* amorphous Ga-Zn oxide (Ga:Zn = 1:1), Ga atom (bonded to 4 O at 1.83 to 1.86 Å) (the higher in coupling of 2 such), defect-free, quenched sample 6: r2SCAN with semicore states (remark: such values missed their lab check; a learned potential made the glass) ⁷¹Ga QCC (C_Q) -9.5 MHz
* additional Al adatom on Ru(0001) already carrying 13.8 Al atoms/nm², 1.02 nm² cell: rev-vdW-DF2 (remark: the surface itself rearranges) total net Bader charge summed over the adsorbate atoms 0.72 e, adsorbate-induced work function change -0.09 eV, maximum harmonic vibrational wavenumber of the adsorbate 297 cm⁻¹
* amorphous multicomponent oxide with In, Ga and Zn cations in a mole ratio of 10:1:1, In atom (with a share of the trapped electrons; neighbours O at 2.15, 2.20, 2.28 and 2.33 Å; nearest metal Ga at 2.78 Å; 1.67 Å from the defect) at an O vacancy (charge 0; the missing O was bonded to 2 In and 1 Ga; nearest metals In at 1.7 Å, Ga at 1.8 Å, In at 2.6 Å, Zn at 3.7 Å and Ga at 3.8 Å): LAK ΔSCF on r2SCAN geometries (remark: not checked against measurements; a learned potential made the glass) In 3d chemical shift in binding energy, referenced to the average of all In sites in the defect-free film 0.29 eV
* gaseous CoCp(C4H6), name: (butadiene)(cyclopentadienyl)cobalt: ωB97M-V//ωB97X-D3(BJ) (remark: not checked against measurements; a ground state's spin is unsure) vertical detachment energy of the rearranged anion 0.90 eV
* SiCl3(ads) → SiCl2(ads) + Cl(ads) on the Rh(100) surface: r2SCAN+rVV10//rev-vdW-DF2 (remark: the same calculation in rev-vdW-DF2 missed its lab check) reaction barrier measured from the adsorbed reactant 0.03 eV
* α-cristobalite SiO2(101) with 4.9 single silanols per nm², reaction O-GaEt2* + N2O → O-GaEt(OEt)* + N2 (oxidant's insertion; following O-H* + GaEt3 → O-GaEt2* + C2H6; the grafted Ga is bonded to one O and one OH of the surface), 1.63 nm² cell: transition-state theory on r2SCAN+rVV10 (remark: not checked against measurements) log10 of the rate constant (s⁻¹) for reaction from the adsorbed state at 300 °C -2.9, log10 of the rate constant (s⁻¹) for reaction from the adsorbed state at 400 °C -0.5
* OH-terminated m-HfO2(001) (7.6 bridging OH nm⁻²), surface Hf atom (bonded to 6 O, and to F of the adsorbate; 1.0 Å below the adsorbate-free surface's top heavy atom; Hf-O 2.00 to 2.36 Å, Hf-adsorbate F 1.97 Å) beside reacted NF3 (split into NO (with O from the slab, on O) and 3 × F (on Hf)), coverage 0.95 per nm²: PBEsol ΔSCF on r2SCAN+rVV10 geometries (remark: its lab check passed, but had no case like this; its calibration, in a metal, may not carry over; other products may be lower; less sure for a transition metal in a compound) BE(Hf 4f7/2) relative to E_vac of the surface prior to adsorption (single-line experimental calibration) 20.90 eV
* trigonal Ni2Al3 in P-3m1, #164, vacancy-assisted Mg migration, on Al's site, paired with a vacancy of Al, rich limits set by the pure elements or spontaneous vacancies, ignoring other compounds: r²SCAN (remark: this method missed its lab check; an upper bound; diffusion in real samples may be far faster) E_a for diffusion, equilibrium c_v, Ni-rich 2.91 eV, E_a for diffusion, equilibrium c_v, Al-rich 3.97 eV
* gas-phase ion-pair formation e⁻ + WCl5(OtBu) → WCl4(OtBu)⁺ + Cl⁻ + e⁻: r2SCAN-D4//ωB97X-D3(BJ) (remark: not checked against measurements) reaction threshold energy from thermochemistry at 0 K 6.54 eV
* gaseous Cr(C5H7O3)3 (C5H7O3 has SMILES COC(=O)C=C(C)[O-]), from the crystal with space group P-1, 2 formula units per primitive cell, hypothetical packing copied from the Al analogue: rev-vdW-DF2 total dipole moment μ_tot 2.42 D, lowest harmonic frequency ω_min 11 cm⁻¹, average Cr–O bond length 1.961 angstrom
* •Ga≡N3 defect near the interface of SiO2 on polar-face GaN, 0.7 Å into the GaN from interface 1, the Ga face, (0001), of GaN against SiO2, total charge 0, reaction: among the atoms of Ga-F + H2O, a step that breaks Ga-O, Ga-F and O-H and forms Ga-O, Ga-O and F-H: RPBE + transition-state theory with a kT/h prefactor (remark: one path at one site in one model; a more direct path may be much lower; an end point may not be fully relaxed; may include a change elsewhere in the stack; not checked against measurements) log10(k_forward [s⁻¹]), ZPE included, at 125 °C -3.2, log10(k_forward [s⁻¹]), ZPE included, at 400 °C 3.6
* ZnTe (space group F-43m) doped with Cl to 1.1×10²¹ cm⁻³ (6.25% substitution of Te), periodic array of neutral dopants, at the undoped r2SCAN+rVV10 lattice, no spin-orbit coupling: HSE06 on r2SCAN geometries (remark: not checked against measurements) doping-induced shift of the lowest level of the split conduction band edge -0.442 eV, spectral weight carried by the lowest level arising from the conduction-band-edge splitting 82 %, energy shift on doping of the second-lowest component of the split conduction band minimum 0.615 eV, spectral weight of the second-lowest sublevel of the split CBM 11 %
* hydroxylated α-Al2O3(0001), with 15.3 bridging OH per nm², reaction O-AlMeCl* + O3 → O-AlCl(OOOMe)* (oxidant's insertion; following O-H* + AlMe2Cl → O-AlMeCl* + CH4; the grafted Al is bonded to one O and two OH of the surface), 1.37 nm² cell: r2SCAN+rVV10 (remark: the saddle covers only a later part of the step) ΔE_ZPE of the TS with respect to the separated reactants -0.01 eV
* a Ga vacancy with added 3 H near the interface of pseudomorphic Al0.25Ga0.75N on GaN(0001), 4.2 Å into the Al0.25Ga0.75N from interface 1, the Ga face, (0001), of GaN against Al0.25Ga0.75N: HSE (remark: one site in one model; the defect moves or rebonds away from this site; not checked against measurements) E_bind (positive = bound) referenced to 3 H atoms in vacuum, E_F = E_V of GaN 12.19 eV
* bare W(110) slab, Cl atom (in ClTi; bonded to Ti, and to W of the surface) of the adsorbed product of the step TiCl2* → TiCl* + Cl* (earlier: TiCl4 dissociates at its bond to Cl, then the fragment gives Cl to the face), coverage 0.88 per nm²: r2SCAN ΔSCF on r2SCAN+rVV10 geometries (remark: its lab check passed, but had no case like this; the product may have lower forms) Cl 2p3/2 BE (vs. E_F, one-point calibration to experiment) 198.98 eV
* bare Co(0001), ordered monolayer of the phosphonic acid C12H24F3O3P (R-PO(OH)2 → RPO3H* + ½ H2, R = 12,12,12-trifluorododecyl), 4.76 molecules per nm², 1 per cell: optB88-vdW on rev-vdW-DF2 geometries (remark: not checked against measurements) average reaction energy per adsorbate (uncoated surface and gas as reference, negative = favourable) -3.15 eV
* intermediate in the aqueous oxidation of the Si-H bond of SiH(SiH3)F-H (a cluster model of silicon) by H2O2, 3 further explicit waters, etchant at 1 mol/L, multistep oxidation; at this point: adduct: B3LYP-D4/C-PCM r(Si–H_leaving) 1.491 angstrom, length of the new Si-O bond 1.938 angstrom, entering group–reaction centre–leaving group bond angle 81 degrees
* Si2N2O in Cmc21, Cr on Si's site, charge -2, spin 2, about C1 symmetry, nucleus: Si with 1 O at 1.65 Å and 3 N at 1.65 to 1.76 Å, 3.03 Å from the atom with the most spin: r2SCAN on HSE06 geometries site spin magnetisation (Voronoi-cell integration) 0.015 electrons
* gas-phase ligand-exchange reaction GeCl4 + BBr3 → GeBrCl3 + BBr2Cl: ωB97X-D3(BJ) internuclear separation of the reacting Ge–Cl bond in the first reactant 2.11 angstrom, MBO of the reacting Ge–Cl bond in reactant 1 1.12, Ge Hirshfeld charge (first reactant) 0.42 e, reacting B-Br bond distance in reactant 2 1.89 angstrom, Mayer bond order of the second reactant's reacting boron–bromine bond 1.38, B Hirshfeld charge (reactant 2) 0.09 e
* bare TiN(100), surface N atom (bonded to 5 Ti, and to Si of the adsorbate; 0.3 Å above the adsorbate-free surface's top heavy atom) beside intact adsorbed Si(nPr)(OMe)3, coverage 0.56 per nm²: r2SCAN+rVV10 distance from N to its nearest bonded Ti neighbour 2.20 angstrom, length of the longest nitrogen–titanium bond 2.43 angstrom, substrate–adsorbate bond distance d(N–Si) 1.78 angstrom
* SiO2 on Si0.75Ge0.25(110) strained to Si, O vacancy (charge 0; 3.4 Å into the amorphous SiO2 from the interface; nearest its centre are Si at 1.2 Å, Si at 1.2 Å and O at 2.3 Å) in a stack: PBEsol on HSE06 geometries (remark: atoms' shifts narrowly missed their lab check; one small model of the interface) defect-induced initial-state O 1s core-level shift for one atom 3.5 Å from the defect center -0.10 eV, mean initial-state Si 2p core-level shift (CLS) in binding energy due to the defect for 2 atoms at 3.6 Å from its centre 0.06 eV, defect-induced initial-state O 1s core-level shift for one atom 3.7 Å from the defect center -0.03 eV, defect-induced initial-state Si 2p core-level shift for one atom 3.8 Å from the defect center 0.07 eV, defect-induced initial-state O 1s core-level shift for one atom 3.9 Å from the defect center -0.02 eV, defect-induced initial-state Si 2p core-level shift for one atom 3.9 Å from the defect center 0.07 eV
* zinc blende SiC, Fe dopant on a Si site, 3C polytype, charge +2, spin 1, about Td symmetry, nucleus: Si with 4 C at 1.87 to 1.92 Å, 3.11 Å from the atom with the most spin, mean of 12 alike: DD-PBE0 on HSE06 geometries (remark: may be spin-contaminated; the isotropic part lacks core polarization) A_iso(²⁹Si) -12.1 MHz, anisotropic ²⁹Si hyperfine constant b (A∥ = a + 2b) -1.37 MHz
* wurtzite GaN in P63mc, #186, F-In pair (F_{N}–In_{Ga}), charge +1, spin 1/2, about Cs symmetry, nucleus: Ga with 4 N at 1.93 to 1.99 Å, 5.23 Å from the atom with the most spin: PBEsol on HSE06 geometries (remark: this charge is never the stable one; the isotropic part lacks core polarization) ⁶⁹Ga isotropic hyperfine coupling 30.8 MHz, axial hyperfine coupling constant b of ⁶⁹Ga (with A∥ = a + 2b) 1.66 MHz
* amorphous multicomponent oxide with In, Ga and Zn cations in a mole ratio of 1:1:2, Ga atom (bonded to 4 O; 3.42 Å from the defect) at interstitial H (charge -1; as H on metal; nearest metals Zn at 1.6 Å, In at 1.9 Å, Ga at 2.5 Å, Ga at 3.0 Å and Ga at 3.4 Å): HSE06 on r2SCAN geometries (remark: such values missed their lab check; a learned potential made the glass; usually not the lowest form at this charge; includes a lasting rearrangement of the glass; the sign means little, as η is near 1) ⁷¹Ga QCC (C_Q) 10.7 MHz